{"compound": "N₂Zn₃", "space_group": "Pnma", "method": "DFT-r2SCAN", "net magnetization [μ_B/atom]": 0.00}
{"compound": "Al47PbSi16", "space_group": "I4/mmm", "method": "DFT-PBEsol", "net magnetization [μ_B/atom]": 0.00}